## Ga2Ir [P-62m]
DFT (PBEsol) results
phonon-limited resistivity at 300 K: 21.8 μΩ cm

## Cu2CaP2 [P-3m1]
r2SCAN meta-GGA results
phonon-limited resistivity at 300 K: 24.3 μΩ cm

## CuNiYLa [Amm2]
r2SCAN meta-GGA results
phonon-limited resistivity at 300 K: 58.2 μΩ cm

## PtSi2 [Fm-3m]
r2SCAN meta-GGA results
phonon-limited resistivity at 300 K: 21.8 μΩ cm